DFT results

## Rh2P(100) deposited on HfTe3(001)
r2SCAN+rVV10 results
work of separation: 2.27 J/m²
shortest distance across: 2.55 Å
contact potential: -0.330 eV

## BaCu2Se2(100) deposited on Si3Ge(210) [diamond structure (310)]
r2SCAN+rVV10 results
work of separation: 1.53 J/m²
shortest distance across: 2.26 Å
interface dipole: 0.0241 eV

## Fm-3m HoAs(100) on F-43m ZnS(110)
r2SCAN+rVV10 results
remark: this method failed a lab check: work of separation
work of separation: 0.539 J/m²

## LaCuO2(01-12) deposited on GaAs(100)
r2SCAN+rVV10 results
work of separation: 0.725 J/m²
shortest distance across: 1.89 Å
interface dipole: -1.27 eV

## Mo(110) deposited on ferroelectric orthorhombic HfO2(110), lattice match 3
r2SCAN+rVV10 results
remark: this method failed a lab check: work of separation
work of separation: 2.11 J/m²

## ThO2(111) deposited on Al4C3(0001)
r2SCAN+rVV10 results
work of separation: 0.658 J/m²
shortest distance across: 1.93 Å
interface dipole: -0.456 eV

## Nb2Se9(001) deposited on BeSe(100)
r2SCAN+rVV10 results
work of separation: 0.282 J/m²
shortest distance across: 2.19 Å
interface dipole: -0.540 eV

## PtTe2(0001) deposited on t-ZrO2(101)
r2SCAN+rVV10 results
remark: this method failed a lab check: work of separation
work of separation: 0.370 J/m²

## cubic CdS(110) deposited on Si2CN4(100)
r2SCAN+rVV10 results
work of separation: 0.645 J/m²
shortest distance across: 2.15 Å
interface dipole: -0.278 eV

## Fm-3m PbS(100) on P4/nmm CaHBr(001)
r2SCAN+rVV10 results
work of separation: 0.242 J/m²
shortest distance across: 3.53 Å
interface dipole: -0.0359 eV

## Al(100) deposited on MnPt(001), lattice match 4
r2SCAN+rVV10 results
work of separation: 4.29 J/m²
shortest distance across: 2.38 Å
contact potential: -0.781 eV

## Ba3SnO(100) deposited on Sb2Se3(100)
r2SCAN+rVV10 results
remark: this method failed a lab check: work of separation
work of separation: 1.52 J/m²

## CoSi(110) deposited on IrO2(100), lattice match 2
r2SCAN+rVV10 results
work of separation: 3.73 J/m²
shortest distance across: 1.68 Å
contact potential: -1.02 eV

## F-43m TiPtSn(100) on I-4 Cu2ZnGeTe4(100), fit 2
r2SCAN+rVV10 results
work of separation: 1.43 J/m²
shortest distance across: 2.54 Å
interface dipole: -0.238 eV

## Ca3Ti2O7(110) deposited on Ta3N5(110)
r2SCAN+rVV10 results
work of separation: 1.67 J/m²
shortest distance across: 1.93 Å
interface dipole: -1.87 eV

## Fd-3m La2Hf2O7(110) on P-4m2 InGaSb2(100) [zincblende (110)]
r2SCAN+rVV10 results
work of separation: 0.508 J/m²
shortest distance across: 1.89 Å
interface dipole: -1.23 eV

## SiGe(110) deposited on CuInO2(11-20), lattice match 2
r2SCAN+rVV10 results
work of separation: 2.15 J/m²
shortest distance across: 1.67 Å
interface dipole: 1.18 eV

## Bi2OS2(001) deposited on BaO(100)
r2SCAN+rVV10 results
work of separation: 0.598 J/m²
shortest distance across: 3.25 Å
interface dipole: 1.75 eV

## SrTiN2(001) deposited on CuSbS2(001)
r2SCAN+rVV10 results
work of separation: 0.823 J/m²
shortest distance across: 1.91 Å
interface dipole: -1.52 eV

## HgCdTe2(100) [zincblende (110)] deposited on Si(110)
r2SCAN+rVV10 results
work of separation: 1.44 J/m²
shortest distance across: 2.43 Å
interface dipole: -0.432 eV

## P63/mmc MnTe(0001) on F-43m BeTe(111)B
r2SCAN+rVV10 results
work of separation: 0.366 J/m²
shortest distance across: 2.46 Å
interface dipole: -0.999 eV

## Tb(10-11) deposited on Ru2B3(10-12)
r2SCAN+rVV10 results
work of separation: 4.09 J/m²
shortest distance across: 2.50 Å
contact potential: -1.83 eV

## Al(111) deposited on Hf(0001)
r2SCAN+rVV10 results
work of separation: 3.34 J/m²
shortest distance across: 2.72 Å
contact potential: -0.522 eV

## Fm-3m NaCl(110) on C2/m Sb2AsS2(20-1)
r2SCAN+rVV10 results
work of separation: 0.400 J/m²
shortest distance across: 2.94 Å
interface dipole: 0.0226 eV

## V3B2(201) deposited on AlAs(110)
r2SCAN+rVV10 results
remark: this method failed a lab check: work of separation
work of separation: 2.41 J/m²

## Sr2Nb5O9(001) deposited on SrO(100)
r2SCAN+rVV10 results
remark: this method failed a lab check: work of separation
work of separation: 1.10 J/m²

## P63/mmc Zn(0001) on P-3m1 Ge2Sb2Te5(0001)
r2SCAN+rVV10 results
remark: this method failed a lab check: work of separation
work of separation: 0.493 J/m²

## ErNiSb(110) deposited on CuInS2(110)
r2SCAN+rVV10 results
work of separation: 1.46 J/m²
shortest distance across: 2.29 Å
interface dipole: -1.13 eV

## Lu2O3(100) deposited on BiOF(001)
r2SCAN+rVV10 results
work of separation: 1.22 J/m²
shortest distance across: 2.14 Å
interface dipole: 0.629 eV

## Fm-3m Al(100) on Pnma Co2Si(101), fit 4
r2SCAN+rVV10 results
work of separation: 3.98 J/m²
shortest distance across: 2.23 Å
contact potential: -0.639 eV

## Ta(110) deposited on AgGaSe2(101)
r2SCAN+rVV10 results
remark: this method failed a lab check: work of separation
work of separation: 2.51 J/m²

## Ir(110) deposited on WC(10-10), lattice match 2
r2SCAN+rVV10 results
work of separation: 5.04 J/m²
shortest distance across: 1.95 Å
contact potential: -0.204 eV